Simulation summary

We ran r2SCAN on Zr₂MoAl₃ [#166] and found that its site moments (Zr) is 0.12 μB and its site moments (Mo) is -0.04 μB.
When RaGd₂F₈ [#12] is calculated with r2SCAN, the site moments (Gd) is 6.87 μB.
When CuCdCr₄S₈ [#216] is calculated with r2SCAN, the site moments (Cu) is -0.21 μB and the site moments (Cr) is 2.75 μB.
When CuGa₂Se₃S [#1] is calculated with r2SCAN, the site moments (Cu) is 0.13 μB.